Simulation summary

When Na2TaNbO6 [No. 123] (at 12 GPa) is calculated with WC (remark: doubtful: it includes the strain energy of another functional's geometry), the enthalpy difference with respect to the Pmm2 structure is 1.43 meV per atom.